First-principles data

K2TiNbO6 [P4mm], neutral K vacancy (site 1 of 2), 30-atom cell by DFT-HSE06 -> density of states within about 0.4 eV of the Fermi level 0.101 states/eV per atom, spin polarisation near the Fermi level -77.07 %, net spin moment of the cell 3.999 μB, largest spin moment on one atom 0.725 μB
RuTlTeO6(11-20) [P312], 7.9 Å film by HISS (remark: doubtful: it includes the strain energy of another functional's geometry) -> surface energy 1.00 J/m²
monoclinic BaBiO3 [C2/m], Mn substitutional on Bi (site 1 of 2), 1 in 6 by DFT-PBEsol -> density of states within about 0.4 eV of the Fermi level 0.157 states/eV per atom, spin polarisation near the Fermi level 14.25 %, net spin moment of the cell 3.306 μB, largest spin moment on one atom 2.673 μB
Ti4CrWGa4 [P4/m] by PBEsol+DMFT -> largest lasting moment of a d shell in the paramagnet 3.814 μB, largest instantaneous moment of a d shell 3.995 μB
K2PdF3Br(010) [Amm2], 14.8 Å film by DFT-HSE06 -> electron affinity 3.10 eV
HfTiNi2Ge4 [P4mm], neutral Ti interstitial, 32-atom cell by SCAN+rVV10 -> density of states within about 0.4 eV of the Fermi level 0.626 states/eV per atom
Sn3ZnO4 [Amm2], freestanding sheet, 1 layer by rVV10 -> mean electron effective mass 0.81 electron masses
Pt2Al3 [P-3m1], Li substitutional on Pt, 1 in 12 by HISS+SOC -> density of states within about 0.4 eV of the Fermi level 0.162 states/eV per atom
Cs2Rb2TeSe [Imma] by DFT-PBEsol -> shear modulus (Hill average) 5.48 GPa, Young's modulus (Hill average) 14.45 GPa, highest zone-centre vibration of the computed cell 94.89 cm⁻¹, energy of mixing from CsRbTe and CsRbSe in the P4/nmm structure 5.428 meV/atom, Poisson's ratio (Hill average) 0.319, longitudinal speed of sound in a polycrystal 2.373 km/s
NbNiSn [P63/mmc], Sb substitutional on Sn, 1 in 12 by DFT-r2SCAN -> lattice constant a 4.405 Å, lattice constant c 5.818 Å, mean distance from the doped site to its 3 nearest neighbours 2.544 Å, change in volume per atom -0.019 %
CaIr2Al9 [P6/mmm], Cu substitutional on Ir, 16.7% Cu by HISS -> density of states within about 0.4 eV of the Fermi level 0.195 states/eV per atom
MgTiCuIn(110) [P4mm], 10.7 Å film by BLYP -> work function 3.64 eV
CuInTe2 [I-42d], Ga substitutional on Cu, 1 in 8 by DFT-r2SCAN -> mean distance from the doped site to its 4 nearest neighbours 2.742 Å, change in volume per atom 2.854 %
CaCrF5 [C2/c], In substitutional on Ca, 1 in 4 by DFT-r2SCAN -> net spin moment of the cell 13 μB, largest spin moment on one atom 2.771 μB
Hf2GaN [R-3m], (11-20) surface, 9.5 Å film by optB86b-vdW (remark: doubtful: it includes the strain energy of another functional's geometry) -> surface energy 2.19 J/m²
Ba2InTe4 [P21/m], neutral Te antisite on the In site, 28-atom cell, from the pure elements by DFT-HSE06 (remark: doubtful: it includes the strain energy of another functional's geometry) -> formation energy 2.24 eV
Zn4S2SeTe [Pm], P substituting for S (site 1 of 2), under -2.4% of biaxial strain in the (001) plane ({10-10} on the underlying hexagonal axes), 1 in 8 by DFT-PBEsol -> substitution energy 1.71 eV
Mg2Cd3Se2Te3(010) [Cm], 8.9 Å film by DFT-HSE06 -> electron affinity 3.50 eV
MgRh4Zn3(11-20) [R-3m], 8.5 Å film by DFT-HSE06 -> computed band gap 0.00 eV
Hf2Ni4ZnGa [P-3m1] by DFT-r2SCAN -> formation energy -0.52 eV per atom
ferroelectric orthorhombic ZrO2, In substitutional on Zr, 1 in 8 by DFT (LDA) -> net spin moment of the cell 0.974 μB
Pb3TeO4I2(010) [Amm2], 5.7 Å film by HISS+SOC -> ionization potential 7.21 eV
ZrTa5NiGe2 [Amm2] by PET-OMat-S (machine-learned potential) -> shear modulus (Hill average) 78.54 GPa, Young's modulus (Hill average) 205.8 GPa, highest zone-centre vibration of the computed cell 269.8 cm⁻¹, energy of mixing from Zr6NiGe2 and Ta6NiGe2 in the P-62m structure 39.82 meV/atom, Poisson's ratio (Hill average) 0.310, longitudinal speed of sound in a polycrystal 4.705 km/s
CaNb2O6 [C2/m] by DFT-HSE06 -> computed widest gap near the Fermi level 5.243 eV, computed gap between filled and empty levels 5.243 eV